DFT results

r2SCAN with HSE06 band edges run on wurtzite BeO, Fe interstitial (Fe_i), in the growth that favours it most, with chemical potentials relative to the elements of 0 eV for Fe (remark: a lower state may be missing; the defect may not keep this charge in a larger cell; an unsure finite-size correction; not checked against measurements) finished: formation energy at the VBM for charge state +5 = -1.61 eV
r2SCAN with HSE06 band edges + a polaron self-interaction correction run on Si2CN4 (Aea2), interstitial Ta, with chemical potentials relative to the elements of -3.38 eV for Ta (remark: a lower state may be missing; the host itself is unstable; the chemical potentials are unsure; not checked against measurements) finished: formation energy at the VBM for charge state 0 = 5.52 eV, midgap formation energy = 5.52 eV
r2SCAN with HSE06 band edges run on Aurivillius-phase Ta2Bi2SrO9 (Cmc21), Na incorporated on the Bi sublattice (Na_Bi), in the growth that favours it most, with chemical potentials relative to the elements of -2.29 eV for Na and -1.57 eV for Bi (remark: not checked against measurements) finished: formation energy at the VBM for charge state +3 = -0.63 eV, formation energy at the VBM for charge state +2 = 0.45 eV, formation energy at the VBM for charge state +1 = 1.53 eV, formation energy at the VBM for charge state -2 = 4.82 eV, midgap formation energy = 1.05 eV
r2SCAN+rVV10 with HSE06 band edges run on AlSb, Ag interstitial (Ag_i), in the growth that favours it most, with chemical potentials relative to the elements of 0 eV for Ag (remark: a lower state may be missing; not checked against measurements) finished: formation energy at the VBM for charge state +1 = 0.51 eV
HSE06 hybrid DFT run on ZrO2 (P42/nmc), Gd incorporated on the Zr sublattice (Gd_Zr), with the pure elements as reservoirs (remark: a hybrid suits this metal reservoir poorly; the guest's 4f shell is frozen; not checked against measurements) finished: formation energy at the VBM for charge state +1 = 0.85 eV
r2SCAN with HSE06 band edges run on ordered In0.25Al0.75As (P-43m), Be incorporated on the In sublattice (Be_In), an ordered alloy, in the growth that favours it most, with chemical potentials relative to the elements of -0.1 eV for Be and -0.47 eV for In (remark: not checked against measurements) finished: formation energy at the VBM for charge state +1 = 1.72 eV, formation energy at the VBM for charge state -1 = 1.02 eV, midgap formation energy = -0.06 eV
r2SCAN with HSE06 band edges run on rhombohedral YOF (R-3m), interstitial Ar, in the growth that favours it most, with chemical potentials relative to the elements of 0 eV for Ar (remark: a lower state may be missing; not checked against measurements) finished: formation energy at the VBM for charge state 0 = 4.66 eV, formation energy at the VBM for charge state -2 = 17.46 eV, midgap formation energy = 4.66 eV
r2SCAN with HSE06 band edges run on ScAl7N8 (Cm), B on N's site, an ordered alloy, on the 2a site with 4 Al neighbours at a mean 1.94 Å, in the growth that favours it most, with chemical potentials relative to the elements of -0.7 eV for B and -3.05 eV for N (remark: the host itself is unstable; the chemical potentials are unsure; an unsure finite-size correction; not checked against measurements) finished: formation energy at the VBM for charge state +5 = -3.74 eV